Calculated properties

## HfO2 [Pca21], N on O's site next to interstitial H, charge +1, spin 1/2, on the O site with 3 Hf at a mean 2.10 Å, about C1 symmetry, nucleus: O with 3 Hf at 2.08 to 2.18 Å, 1 H at 2.31 Å and 1 N at 2.37 Å, 2.37 Å from the atom with the most spin
HSE06 results
remark: this charge is never the stable one; the electron may be partly the host's own
PAW-sphere p spin population of the atom: 0.188 electrons

## orthorhombic tantalum(V) nitride, Pb_Ta center, 8f position, CN = 6 (N), average neighbour distance 2.09 Å
r²SCAN with HSE06 band edges results
remark: spin-orbit coupling matters here, and is left out; this method missed its lab check
(−/3+) charge transition level above the VBM: 0.96 eV
(−/3+) charge transition level below the CBM: 1.31 eV